Computed values

Crystal & Symmetry & Case & Functional & Result \\
\hline
Sc2Mn4SiGeC2 & Amm2 & +4.5% shear strain between [100] and [001] & DFT-r2SCAN & density of states within about 0.2 eV of the Fermi level 0.413 states/eV per atom; spin polarisation near the Fermi level -13.15 %; largest spin moment on one atom 1.904 μB; energy relative to the unstrained cell 6.128 meV/atom; shear stress 3.325 GPa \\
orthorhombic As1 Ni1 Zr1 & Cmcm & under biaxial strain of -0.8% in the (001) plane & DFT (LDA) & density of states within about 0.2 eV of the Fermi level 0.756 states/eV per atom \\
trigonal Cu4 Pt3 Ta3 & P3m1 & - & DFT (LDA) & density of states within about 0.2 eV of the Fermi level 0.568 states/eV per atom \\
cubic Eu1 La1 Mg2 & Fm-3m & - & DFT-r2SCAN & density of states within about 0.2 eV of the Fermi level 1.300 states/eV per atom; mean Fermi velocity 2.509 10⁵ m/s; spin polarisation near the Fermi level 41.70 %; largest spin moment on one atom 6.573 μB \\
orthorhombic La2 Li1 Mg1 Ru2 Si4 & C222 & under biaxial strain of -1.5% in the (001) plane & vdW-DF2 & density of states within about 0.2 eV of the Fermi level 0.821 states/eV per atom; energy relative to the unstrained cell 4.100 meV/atom; mean in-plane stress, positive in tension -2.236 GPa \\
rhombohedral Ni2 Rh1 Sc4 Zn1 & R-3m & - & DFT-r2SCAN & density of states within about 0.2 eV of the Fermi level 0.598 states/eV per atom \\
Cd2SnSe3 & P-3m1 & - & DFT-r2SCAN & density of states within about 0.2 eV of the Fermi level 0.078 states/eV per atom \\
orthorhombic C1 Ir1 Mg1 Ni1 Ru1 & Pmmm & - & DFT-HSE06 & density of states within about 0.2 eV of the Fermi level 0.613 states/eV per atom \\